1. Y3NiIr2Al3 (P-62m): r2SCAN meta-GGA bulk modulus K 120 GPa